Simulation summary

hydroxyl-covered β-Ga2O3(010) slab with 5.8 terminal and 5.8 bridging OH per nm² of surface, surface Ga atom (bonded to 5 O, and to Cl of the adsorbate; 1.8 Å below the adsorbate-free surface's top heavy atom) beside reacted SiMe3Cl (split into C3H9Si (on O) and Cl (on Ga)), areal coverage of 0.73 per square nanometer by r²SCAN+rVV10 (remark: other products may be lower) -> shortest bond length Ga-O 1.91 Å, longest bond length Ga-O 2.10 Å, bond length Ga-Cl (to the adsorbate) 2.49 Å
amorphous In-Ga mixed oxide with a molar In-to-Ga ratio of 1:5, Ga atom (bonded to 5 O at 1.86 to 2.03 Å), defect-free, melt-quenched sample 4 by LAK on r²SCAN geometries (remark: such values missed their lab check; a learned potential made the glass) -> quadrupole coupling C_Q of ⁷¹Ga -12.8 MHz
amorphous Si3N4 surface terminated with 4.3 NH2 and 4.3 NH groups per nm², band of the antisymmetric N-H stretch of hydrogen-bonded NH2 bonded to Si (one mode per cell) at the reacting site after the step N-H* + SiMe3(NMe2) → N-SiMe3* + HNMe2, 1.2 nm² supercell by r²SCAN+rVV10 (remark: such values missed their lab check in r2SCAN+rVV10; one small patch, and a learned potential made the glass; the product may have lower forms) -> harmonic wavenumber 3597 cm-1, harmonic wavenumber with D in place of H 2650 cm-1
N_O defect near the interface between amorphous HfO2 and the amorphous InGaZn4O7 beneath it, at a depth of 0.8 Å in amorphous InGaZn4O7 from interface 2, with 1 Hf, 1 In and 2 Zn nearest neighbors by HISS (remark: one site in one model; includes a wider rearrangement of the stack; not converged with the cell's size; the same calculation in HSE06 missed its lab check) -> effective correlation energy U (charge +4) 1.60 eV, effective correlation energy U (charge +3) -0.78 eV, effective correlation energy U (charge +2) 0.59 eV, effective correlation energy U (charge +1) -0.14 eV
diamond cubic silicon, substitutional Pt dopant paired with the O interstitial, net spin moment: 1 μB for charge +1, 0 μB for charge 0 by HSE (remark: such barriers missed their lab check, and real ones can be far lower) -> Marcus capture barrier (electron capture at charge +1) 1.82 eV, classical capture barrier from the configuration-coordinate curves (hole capture at charge 0) 0.00 eV, Marcus capture barrier (hole capture at charge 0) 0.00 eV
amorphous In-Ga mixed oxide with a molar In-to-Ga ratio of 1:1, H atom (neighbours Ga at 1.67 Å (which has 3 O), Ga at 1.89 Å (4 O); nearest O at 2.52 and 2.54 Å) at an O vacancy holding one H (charge +1; as H on metal; the missing O was bonded to 3 Ga; nearest metals Ga at 1.7 Å, Ga at 2.0 Å, Ga at 2.3 Å, Ga at 3.3 Å and In at 3.5 Å) by HSE06 on r²SCAN geometries (remark: such values missed their lab check, which had only other elements; a learned potential made the glass) -> quadrupole coupling C_Q of ²H 0.075 MHz, field-gradient asymmetry η 0.08
amorphous Ga-Zn mixed oxide with a molar Ga-to-Zn ratio of 1:1, Zn atom (bonded to 5 O; 2.65 Å from the defect) at an O vacancy with one H 2.2 Å away (charge -1; as H on metal; the missing O was bonded to 1 Ga and 3 Zn; the metals nearest to the vacant site are Ga at 1.5 Å, Zn at 1.7 Å, Zn at 1.8 Å, Zn at 2.0 Å and Ga at 3.3 Å) by LAK on r²SCAN geometries (remark: such values missed their lab check; a learned potential made the glass; metals trap two of the electrons) -> quadrupole coupling C_Q of ⁶⁷Zn 15.2 MHz
zinc telluride (F-43m, #216), substitutional Co impurity at the Zn site, net spin moment: 3 μB for charge 0, 2 μB for charge -1 by r²SCAN (remark: such energies were too low in their lab check) -> vertical emission energy if radiative (electron capture at charge 0) 0.47 eV, vertical photoionization energy (electron release from charge -1) 0.78 eV, vertical emission energy if radiative (hole capture at charge -1) 1.03 eV, vertical photoionization energy (hole release from charge 0) 1.33 eV
CoCl(ads) on (Al,Co)-terminated CoAl(110) with Cl preadsorbed at 6.6 nm⁻², 0.91 nm² surface supercell by rev-vdW-DF2 -> net Bader charge on the adsorbate -0.49 e, work function change on adsorption 0.56 eV, highest harmonic wavenumber of the adsorbate 434 cm-1
ordered Mg0.5Zn0.5Se (P-4m2, #115), Ru interstitial, alloy with ordered site occupancies by HSE (remark: a lower state may be missing; this method missed its lab check on levels) -> zero phonon line (electron capture at charge +2) 1.76 eV, relaxation energy (electron capture at charge +2) 0.57 eV, mean phonon energy (electron capture at charge +2) 21 meV, lower bound on the Huang Rhys factor (electron capture at charge +2) 27.1, classical barrier to nonradiative capture (electron capture at charge +2) 0.63 eV, emission peak if radiative (electron capture at charge +2) 1.19 eV
wurtzite aluminum nitride, substitutional Ca impurity at the Al site paired with a substitutional Mg impurity at the Al site, charge 0, spin 1, about Cs symmetry, nucleus: Al with 4 N at 1.86 to 1.94 Å, 1.94 Å from the atom with the most spin by DD-PBE0 on HSE06 geometries (remark: the ground state is unsure; the isotropic part lacks core polarization) -> isotropic ²⁷Al hyperfine coupling a -10.7 MHz, axial ²⁷Al hyperfine coupling b (A∥ = a + 2b) 0.48 MHz
wet-etch step in which aqueous OH⁻ cleaves SiH(OH)2-H at the Si-H bond, with 3 extra explicit water molecules and 1 M etchant, via an associative route by DLPNO-CCSD(T)/CBS//B3LYP-D4 plus ωB97M-V/SMD solvation (remark: this method missed its lab check) -> Gibbs energy of the product complex relative to the separated reactants (25 °C) -102.2 kJ/mol
hexagonal boron nitride, substitutional Mg impurity at the B site paired with a N antisite on the B site, at the measured lattice, charge +2, spin 1/2, about C1 symmetry, nucleus: N with 2 B at 1.39 to 1.42 Å and 1 Mg at 1.94 Å, 2.66 Å from the atom with the most spin by HSE -> principal ¹⁴N hyperfine value (smallest in size) 22.3 MHz, principal ¹⁴N hyperfine value (middle in size) 23.3 MHz, principal ¹⁴N hyperfine value (largest in size) 48.4 MHz, core-polarization part of the isotropic ¹⁴N hyperfine coupling -8.28 MHz
N on O's site in amorphous Ga-Zn oxide (Ga:Zn = 2:1), at an O site originally bonded to Ga at 1.80 Å, Ga at 1.84 Å, Zn at 2.13 Å by r²SCAN (remark: a learned potential made the glass; not checked against measurements, and a related check on crystals missed; one site in one model) -> transition level above valence band (+1/-1) 0.58 eV
interstitial O near the interface of SiO2 on the polar faces of Al0.25Ga0.75N, 5.1 Å into the Al0.25Ga0.75N from interface 2, the N face, (000-1), of Al0.25Ga0.75N against SiO2, bonded to 2 Al + 2 Ga at charge +2, bonded to 3 Al at charge -2 by HSE (remark: one site in one model) -> net spin moment (charge state -1) 1 μB, length of the O atom's shortest bond, to Al (charge state -1) 1.703 Å, intrinsic atomic orbital (IAO) charge of the O atom (charge state -1) -0.84 e, largest Hirshfeld spin of one atom, on N (charge state -1) 0.62 μB
antipolar orthorhombic (Pbca) HfO2 with Sc on 3.12% of the cation sites and V on 3.12% of the cation sites, stress-free, one quasi-random Hf30ScVO64 cell by r²SCAN (remark: not checked against measurements) -> calculated band gap (counting any defect levels) 1.94 eV
single Bi atom adsorbed on clean RuAl(110) by RPBE (remark: the same calculation in r2SCAN+rVV10 missed its lab check on barriers) -> hopping diffusion barrier in the easiest direction 0.498 eV
V_As near the In0.5Ga0.5As/InP(001) interface, with the In0.5Ga0.5As pseudomorphic, 3.7 Å into the In0.5Ga0.5As from interface 1, at a site bonded to 2 Ga + 2 In, Fermi level at the VBM of In0.5Ga0.5As, against grey As by r²SCAN (remark: one site in one model; not checked against measurements) -> formation energy (charge +3) 3.29 eV, formation energy (charge +1) 2.33 eV, formation energy (charge 0) 2.85 eV, formation energy (charge -2) 4.17 eV
reaction Al(CH3CH(CH2)CH3)2* + Ni(tmeda)Cl2* → Al(CH3CH(CH2)CH3)2Cl* + Ni(tmeda)Cl* on Al/Ni-terminated NiAl(110), tmeda: tetramethylethylenediamine by rev-vdW-DF2 (remark: this method missed its lab check; the path may rise further; only an estimate, as no saddle converged; further bonds break past the saddle) -> activation barrier from the separately adsorbed reactants 0.29 eV
monoclinic zirconium dioxide (P21/c, #14), substitutional Sr impurity at the Zr site paired with a vacancy on the O sublattice, charge +1, spin 1/2, on the O site with 3 Zr at a mean 2.09 Å, about C1 symmetry, nucleus: Zr with 7 O at 2.02 to 2.38 Å, 2.34 Å from the atom with the most spin by HSE (remark: this charge is never the stable one; the isotropic part is numerically unsure by about 3 MHz; the isotropic part lacks core polarization) -> principal ⁹¹Zr hyperfine value (smallest in size) 9.54 MHz, principal ⁹¹Zr hyperfine value (middle in size) 12.1 MHz, principal ⁹¹Zr hyperfine value (largest in size) 12.5 MHz
monoclinic hafnia (P21/c, #14), substitutional Al impurity at the Hf site paired with the Cu interstitial, charge +3, spin 1/2, about C1 symmetry, nucleus: Hf with 7 O at 2.01 to 2.31 Å, 2.14 Å from the atom with the most spin by HSE (remark: the isotropic part lacks core polarization) -> principal ¹⁷⁷Hf hyperfine value (smallest in size) -18.9 MHz, principal ¹⁷⁷Hf hyperfine value (middle in size) -20.1 MHz, principal ¹⁷⁷Hf hyperfine value (largest in size) -21.8 MHz
wurtzite gallium(III) nitride, substitutional Ge impurity at the Ga site paired with a substitutional Li impurity at the Ga site, charge +1, spin 1, about C1 symmetry, nucleus: Li with 4 N at 1.92 to 2.33 Å, part of the defect, 2.33 Å from the atom with the most spin by r²SCAN on HSE06 geometries -> isotropic ⁷Li hyperfine coupling a -6.44 MHz, axial ⁷Li hyperfine coupling b (A∥ = a + 2b) -1.26 MHz, quadrupole coupling eQVzz/h of ⁷Li 0.34 MHz, net spin on the atom (in its Voronoi cell) 0.050 electrons
reaction of ZrCl4 with CH3CH2OH to form Zr(CH3CH2O)Cl3 and HCl in the gas phase by transition-state theory with Eckart tunneling on ωB97M-V//ωB97X-D3(BJ) (remark: this method missed its lab check on rates) -> log10 of the rate constant in cm³ molecule⁻¹ s⁻¹ (100 °C, high-pressure limit) -13.8, log10 of the rate constant in cm³ molecule⁻¹ s⁻¹ (200 °C, high-pressure limit) -13.9, log10 of the rate constant in cm³ molecule⁻¹ s⁻¹ (300 °C, high-pressure limit) -13.9, log10 of the rate constant in cm³ molecule⁻¹ s⁻¹ (400 °C, high-pressure limit) -13.9
HfZrO4 (Pc), La on Zr's site next to a vacancy of O, on the O site with 1 Hf + 2 Zr neighbours at a mean 2.11 Å, net spin 0 μB at charge -1 and 1 μB at charge -2 by r²SCAN (remark: one charge is never the lowest (negative U); such values missed their lab check) -> relaxation energy (charge -1, from the geometry of charge -2) 0.78 eV, Huang Rhys factor (charge -1, from the geometry of charge -2) 20, effective phonon energy (charge -1, along the -1/-2 configuration coordinate) 30 meV, effective phonon energy (charge -2, along the -1/-2 configuration coordinate) 28 meV
low-cristobalite SiO2(101) (single-silanol coverage: 4.9 nm⁻²), gain peak (mostly the antisymmetric C-H stretch of CH3 bonded to N) in the infrared difference spectrum (after less before, reacting groups only, field normal to the surface, 20 cm-1 line width) of the step O-Mo(NMe2)3* → O-MoH(NMe2)2* + MeN=CH2 (earlier: Mo(NMe2)4 binds at O-H and loses NMe2 as HNMe2), 1.6 nm² supercell by r²SCAN+rVV10 (remark: such values missed their lab check in r2SCAN+rVV10; the product may have lower forms) -> harmonic wavenumber 3062 cm-1
hydroxylated anatase TiO2(001) surface (4.7 terminal OH/nm²), adsorbed product of the step O-Ti(NMe2)3* + OH → O-Ti(NMe2)2(OH)* + NMe2 (earlier: Ti(NMe2)4 binds at O-H and loses NMe2 as HNMe2), areal coverage of 0.78 per square nanometer by r²SCAN on r²SCAN+rVV10 geometries (remark: the real surface's full reconstruction is left out; the product may have lower forms) -> shift of the vacuum level by the adsorbate (relative to the adsorbate-free surface) -0.31 eV
amorphous In-Zn mixed oxide with a molar In-to-Zn ratio of 2:1, O atom (bonded to 2 In and 1 Zn; to 3 In and 1 Zn without the defect; 1.77 Å from the defect) at interstitial H (charge +1; as a hydroxyl; nearest metals Zn at 2.4 Å, In at 2.6 Å, In at 2.7 Å, In at 2.7 Å and Zn at 3.0 Å) by HSE06 on r²SCAN geometries (remark: such values missed their lab check; a learned potential made the glass; includes a lasting rearrangement of the glass) -> quadrupole coupling C_Q of ¹⁷O 4.41 MHz
InGaZnO4 (P2/m), Hf on In's site next to interstitial O, with its cations ordered, on the In site with 6 O neighbours at a mean 2.19 Å, net spin 1 μB at charge +2 and 0 μB at charge +1 by HSE06 + one-dimensional multiphonon theory (remark: other routes probably dominate; such values missed their lab check badly, and real capture can be far faster) -> direct multiphonon capture cross-section at 300 K (electron capture at charge +2) 5.9e-20 cm², direct multiphonon capture cross-section at 150 K (electron capture at charge +2) 1.9e-20 cm², direct multiphonon capture cross-section at 450 K (electron capture at charge +2) 1.2e-19 cm², direct multiphonon capture coefficient at 300 K (electron capture at charge +2) 1.4e-12 cm³/s, activation energy of the capture cross-section near 300 K (electron capture at charge +2) 0.05 eV
clean Al(111), surface Al atom (bonded to 9 Al, and to Ge of the adsorbate; 0.2 Å above the adsorbate-free surface's top heavy atom) beside the adsorbed product of the step GeH4 → GeH3* + H*, areal coverage of 0.91 per square nanometer by RPBE ΔSCF on r²SCAN+rVV10 geometries (remark: its lab check passed, but had no case like this; the product may have lower forms) -> core-level Al 2p3/2 binding energy (from the Fermi level, calibrated to one measured line) 72.76 eV, core-level Al 2p3/2 binding-energy shift (relative to the substrate's own line) 0.12 eV
hafnium orthosilicate (I41/amd, #141), Si antisite on the Hf site paired with a Si antisite on the Hf site, charge -1, spin 1/2, about C1 symmetry, nucleus: O with 2 Si at 1.68 to 1.79 Å and 1 Hf at 2.27 Å, 1.79 Å from the atom with the most spin by HSE (remark: this charge is never the stable one) -> isotropic ¹⁷O hyperfine coupling a -33.5 MHz, axial ¹⁷O hyperfine coupling b (A∥ = a + 2b) -8.64 MHz, quadrupole coupling eQVzz/h of ¹⁷O 4.66 MHz, field-gradient asymmetry η 0.72, net spin on the atom (in its Voronoi cell) 0.050 electrons, net s spin on the atom (in its PAW sphere) 0.004 electrons
ZrSiO4 (I41/amd), vacancy of O next to a vacancy of Zr, charge 0, atom: O with 1 O at 1.49 Å, 1 Si at 1.71 Å and 1 Zr at 2.41 Å, 2.2 Å from the defect by r²SCAN -> Bader charge of O (ground state) -0.84 e, change in the Bader charge of O (from the perfect crystal) 0.64 e
clean Mo(110), band of the C-H stretch of CH bonded to two C and two Mo (the higher in wavenumber of 2 such; one mode per cell) at the reacting site after the step C5H5* → C5H4* + H* (earlier: Cp is adsorbed alone), 1.1 nm² supercell by rev-vdW-DF2 (remark: not checked against measurements; the product may have lower forms) -> infrared intensity (per cell, field normal to the surface) 0.0 km/mol